DFT results

## chalcopyrite CuInSe2 [I-42d], As substituting for Se, 1 in 16
AM05 results
remark: doubtful: it includes the strain energy of another functional's geometry
substitution energy E$_{sub}$: 1.0 eV

## hcp Fe [No. 194], Zn at a substitutional site (Zn$_{\mathrm{Fe}}$), on 1 of 36 sublattice sites
PET-OMat-S (machine-learned potential) results
substitution energy E$_{sub}$: 0.7 eV

## Ag4TeO4S [P213], Zn substituting for Ag (3-fold site), 1 in 16
r2SCAN+D3(BJ) results
substitution energy E$_{sub}$: -0.4 eV

## 1T-ZrTe$_{2}$ [No. 164], substitutional Lu on the Zr site (Lu$_{\mathrm{Zr}}$), on 1 of 9 sublattice sites
r2SCAN+rVV10 results
remark: doubtful: it includes the strain energy of another functional's geometry
substitution energy E$_{sub}$: -0.5 eV

## cubic tantalum zinc nitride Ta$_{3}$Zn$_{2}$N [No. 213], substitutional C on the N site (C$_{\mathrm{N}}$), on 1 of 4 sublattice sites
DFT-HSE06 results
remark: doubtful: it includes the strain energy of another functional's geometry
substitution energy E$_{sub}$: 1.3 eV

## orthorhombic strontium calcium zinc arsenide SrCaZnAs$_{2}$ [No. 36], substitutional S on the As site (S$_{\mathrm{As}}$) (6-fold site), on 1 of 12 sublattice sites
DFT-HSE06 results
remark: doubtful
substitution energy E$_{sub}$: 0.0 eV

## Sc2TiO5 [Cmc21], Hf substituting for Sc (site 1 of 2), 1 in 12
SOGGA results
remark: doubtful: it includes the strain energy of another functional's geometry
substitution energy E$_{sub}$: 0.5 eV

## trigonal Ga$_{4}$Al$_{2}$PSb$_{5}$ [No. 156], substitutional Mg on the Ga site (Mg$_{\mathrm{Ga}}$) (site 4 of 4), on 1 of 12 sublattice sites
DFT-r2SCAN results
substitution energy E$_{sub}$: 0.2 eV

## ScTeS [Cmcm], I substituting for Te, 1 in 12
PET-OMat-S (machine-learned potential) results
substitution energy E$_{sub}$: -0.3 eV

## trigonal scandium nickel boride ScNi$_{2}$B [No. 153], substitutional Pt on the Ni site (Pt$_{\mathrm{Ni}}$), on 1 of 18 sublattice sites
MACE-MPA-0+D3(BJ) (machine-learned potential) results
substitution energy E$_{sub}$: -0.8 eV

## rhombohedral indium gallium phosphide In$_{2}$GaP$_{3}$ [No. 146], substitutional Si on the In site (Si$_{\mathrm{In}}$) (site 2 of 2), on 1 of 16 sublattice sites
DFT-HSE06 results
remark: doubtful
substitution energy E$_{sub}$: 1.4 eV

## L12 Pt$_{3}$In, substitutional Ge on the In site (Ge$_{\mathrm{In}}$), on 1 of 8 sublattice sites
DFT (LDA) results
remark: doubtful: it includes the strain energy of another functional's geometry
substitution energy E$_{sub}$: 0.3 eV

## rhombohedral GeSb$_{2}$Te$_{4}$ [No. 160], substitutional Ag on the Sb site (Ag$_{\mathrm{Sb}}$) (site 2 of 2), on 1 of 8 sublattice sites
DFT-HSE06 results
remark: doubtful: it includes the strain energy of another functional's geometry
substitution energy E$_{sub}$: 0.4 eV

## trigonal InSiTe$_{3}$ [No. 162], substitutional Mg on the In site (Mg$_{\mathrm{In}}$), on 1 of 6 sublattice sites
DFT (LDA) results
remark: doubtful: it includes the strain energy of another functional's geometry
substitution energy E$_{sub}$: -0.7 eV

## tetragonal AgHg$_{2}$BSe$_{4}$ [No. 82], substitutional Sb on the Hg site (Sb$_{\mathrm{Hg}}$) (site 1 of 2), on 1 of 8 sublattice sites
DFT-r2SCAN results
remark: doubtful
substitution energy E$_{sub}$: 1.4 eV

## tetragonal zirconium copper arsenide Zr$_{4}$CuAs [No. 124], substitutional Au on the Cu site (Au$_{\mathrm{Cu}}$), on 1 of 4 sublattice sites
GAM results
remark: doubtful: it includes the strain energy of another functional's geometry
substitution energy E$_{sub}$: -0.4 eV